Crystal & Case & Theory & Remark & Isotropic ²⁷Al hyperfine coupling a [MHz] & Axial ²⁷Al hyperfine coupling b (A∥ = a + 2b) [MHz] \\
\hline
w-aluminium nitride & defect pair of beryllium replacing aluminum and lithium replacing aluminum (BeAl–LiAl), charge -1, spin 1, about C1 symmetry, nucleus: Al with 4 N at 1.88 to 1.89 Å, 1.89 Å from the atom with the most spin & DD-PBE0 on HSE06 geometries & the isotropic part lacks core polarization & -14.8 & 0.61 \\